Task: estimate the r2SCAN result for the dilute limit of H doping in rhombohedral ordered Zr0.5Ti0.5C [R-3m, rhombohedral].
Answer: heat of solution of hydrogen on the carbon sublattice -1.34 eV, heat of solution of hydrogen on the carbon sublattice at the solubility limit -0.44 eV and relaxation volume of H on the C site 1.2 Å3

Task: estimate the r2SCAN result for the dilute limit of H doping in rhombohedral ordered Hf1.5Zr0.5C [R-3m, rhombohedral].
Answer: heat of solution of hydrogen on the carbon sublattice 0.07 eV, heat of solution of hydrogen on the carbon sublattice at the solubility limit 1.23 eV and relaxation volume of H on the C site -2.8 Å3